Simulation summary

1. Ru7Co (space group P-6m2), (11-20) surface, 4.0 Å film: PBEsol average nearest-neighbor distance 2.424 Å, height difference between the highest and lowest nuclei in the film 2.459 Å, separation of the closest pair of atoms 2.246 Å
2. trigonal Bi1 Cs1 H1 In1 (space group P3m1, No. 156), (11-20) facet, 9.5 Å film: AM05 electron affinity χ 2.33 eV
3. monoclinic Ge1 Pd1 Se3 (space group C2/m, No. 12), point defect I_Se (site 1 of 3), 1 in 18: rVV10 ΔE_sub 0.34 eV
4. Li3NbO4 (space group Pmn21), (110) surface, 8.5 Å film: HSE06 electron affinity χ 0.91 eV
5. monoclinic C1 Mo3 N5 Ta3 (space group P2, No. 3): PET-OMAD-S (machine-learned potential) formation enthalpy -0.89 eV/atom
6. hexagonal Bi1 Cs1 Sn1 (space group P63mc, No. 186), (11-20) facet, 9.2 Å film: vdW-DF3-opt1 ionisation energy 3.45 eV
7. tetragonal O8 Si1 Sn6 (space group I-4m2, No. 119), point defect Pt_Sn, 1 in 12: r2SCAN ΔE_sub 3.82 eV
8. monoclinic As1 Se2 (space group C2, No. 5): HSE06+D3 cell volume per atom 27.6 Å3/atom
9. rhombohedral Cu1 Ga1 La1 Ni1 (space group R3m, No. 160), (11-20) facet, 4.2 Å film: MS-B86bl (remark: doubtful: it includes the strain energy of another functional's geometry) specific surface energy 1.23 J m⁻²
10. tetragonal Ba1 Cu2 O2 (space group I41/amd, No. 141), point defect S_O, 1 in 12: r2SCAN0 theoretical largest energy gap near the Fermi level 3.595 eV, theoretical E_gap (HOMO-LUMO) 3.595 eV
11. monoclinic Mn1 Pd10 (space group C2/m, No. 12), (001) facet, 5.9 Å film: GAM (remark: doubtful: it includes the strain energy of another functional's geometry) specific surface energy 1.37 J m⁻²
12. monoclinic Al2 Ga1 In3 N6 (space group C2, No. 5), (100) facet, 9.9 Å film: r2SCAN+D3(BJ) electron affinity χ 4.20 eV
13. rhombohedral Co4 Ga3 Zn1 (space group R-3m, No. 166): PBEsol+DMFT largest long-lived d-shell local moment in the paramagnetic state 0.126 μ_B, maximum instantaneous local moment of a d shell 1.363 μ_B, quasiparticle mass enhancement 1.462
14. orthorhombic Al1 Ca5 Ga2 (space group Fmmm, No. 69), neutral point defect V_Ca (8-fold site), 32-atom cell: r2SCAN+SOC DOS near E_F (about ±0.4 eV) 0.767 states/eV per atom
15. FeCoPtNi (space group I-4m2), (100) surface, 5.5 Å film: HSE06 maximum local spin moment 3.439 μ_B
16. Fe1 Ge1 Rh2, slab model of the (100) surface, about 8 Å thick (on the ordered crystal's own axes), with Ru for the outermost Fe: HSE06 magnetic moment per atom 0.94 μB per atom
17. triclinic As2 Ga6 N1 P3 (space group P1, No. 1), neutral point defect N_P (site 2 of 3), 24-atom cell, from the pure elements: MACE-MPA-0 (machine-learned potential) E_f 1.32 eV
18. Mg4IrCu (space group P4/mmm), (110) surface, 9.1 Å film: HSE03 theoretical bandgap 0.00 eV
19. orthorhombic K2 Nb1 O6 Ta1 (space group Imm2, No. 44): r2SCAN a 5.676 Å, b-axis lattice constant 7.959 Å, cell parameter along the c axis 5.688 Å
20. Sc7InN8 (space group Pmmm), neutral N vacancy (site 2 of 5), 32-atom cell, from the pure elements: PBEsol E_f 3.64 eV
21. AgInSeSO8 (space group Cm): GAM (remark: doubtful) direction-averaged hole mass m_h (harmonic mean) 4.158 mₑ
22. monoclinic ordered Sr4Te2.5Se0.5 (space group C2/m, No. 12): PET-OMAD-S (machine-learned potential) shear modulus (VRH average) 15.54 GPa, VRH-averaged elastic modulus E 39.02 GPa, highest phonon frequency at q = 0 for the cell used in the calculation 154.5 cm-1, energy of mixing ΔE_mix (reference states: Sr4Te3 and Sr4Se3, both in space group R-3m) 6.832 meV per atom, isotropic Poisson ratio (VRH) 0.255, v_L (polycrystal) 3.305 km/s
23. rhombohedral Ge11 Sn1 (space group R3, No. 146), neutral point defect V_Ge (site 4 of 7), 48-atom cell, Sn-rich: r2SCAN+SOC (remark: doubtful: it includes the strain energy of another functional's geometry) E_f 2.57 eV
24. Al1 F6 K2, slab model of the (10-10) surface, about 10 Å thick (on the ordered crystal's own axes), with Na for the outermost K: PBEsol E_vac − E_F 8.39 eV